Within HSE06, monoclinic Sr2Pd3AuSnGe3 (Cm) is found to have a calculated E_g of 0.0 eV.